| Crystal | Space group | Case | Functional | Remark | Electron effective mass [electron masses] |
|---|---|---|---|---|---|
| monoclinic C₄H₈N₂S₂ | C2/c | 4 GPa | r2SCAN+rVV10 | - | 1.66 |
| Mg4ZnSSe4 | P1 | -2% uniaxial strain along [001] | BLYP | - | 0.20 |
| C10H4N2S2 | P21/c | +2% biaxial strain in the (010) plane | rVV10 | - | 2.37 |
| triclinic S | P1̄ | - | r2SCAN+D3(BJ) | - | 1.09 |
| monoclinic Au₂Al₂S₃Te | C2 | - | DFT-PBEsol | doubtful: two programs disagree under PBEsol | 0.29 |
| LuAlH6 | R-3m | at 2 GPa | hybrid DFT (HSE06) | - | 0.28 |
| orthorhombic PbZrO₃ | - | - | DFT-PBEsol | - | 0.36 |
| orthorhombic AgC₂N₃ | Cmcm | +2% axial strain along [001] at fixed cross-section | TASK | - | 0.47 |
| orthorhombic BaBiLiSSe₂ | Cmcm | - | DFT (LDA) | - | 0.27 |
| ReSeTe | P-1 | - | DFT (LDA) | doubtful | 1.78 |
| C16H4Cl4N4 | P-1 | at 6 GPa | rVV10 | doubtful | 1.01 |
| trigonal IrSF | P3m1 | - | rev-vdW-DF2 | - | 1.20 |
| Ge2H7N3O2 | P-1 | - | optB86b-vdW | - | 1.63 |
| C24H16F4I2N2 | P-1 | +1.2% uniaxial strain along [010] | rVV10 | doubtful: the k-points may have missed a band edge, or a crossing of bands | 6.96 |
| monoclinic Al₃GaSe₆ | Cm | biaxial ε∥ = +3%, (001) plane | MGGAC | - | 0.49 |
| Ga7AlSe8 | P3m1 | - | HSE06+D3(BJ) | - | 0.43 |
| orthorhombic MgSnPSb | I2₁2₁2₁ | - | TPSS | - | 0.08 |
| triclinic C₃₄H₄₄ | P1̄ | - | HISS | doubtful | 4.28 |
| orthorhombic Al₂Se₃ | Imm2 | - | hybrid DFT (HSE06) | doubtful | 0.36 |
| Mg2Cd3Se3Te2 | R3m | -1.5% biaxial strain in the (10-10) plane | DFT (r2SCAN) | - | 0.13 |
| monoclinic C₃H₉Br₂ISe | C2/c | - | DFT-PBEsol | doubtful | 3.75 |
| monoclinic C₄H₆ | C2/m | - | rVV10 | - | 0.69 |
| orthorhombic SnGeO₄ | Cmmm | - | DFT (LDA) | - | 0.19 |
| rhombohedral CdPbCl₆ | R3̄ | - | DFT (r2SCAN) | - | 0.55 |